Simulation summary

Within r2SCAN+rVV10, HgZn2Si8P2 (P-3m1) is found to have a formation energy of -0.06 eV/atom.